diamond cubic Si, Ruᵢ defect, charge 0, spin 1, about Td symmetry, nucleus: Si with 4 Si at 2.35 to 2.36 Å, 5.93 Å from the atom with the most spin, mean of 12 alike / DD-PBE0 on HSE06 geometries (remark: the isotropic part lacks core polarization) / ²⁹Si isotropic hyperfine coupling constant -2.58 MHz / ²⁹Si anisotropic hyperfine parameter b (with A∥ = a + 2b) -0.34 MHz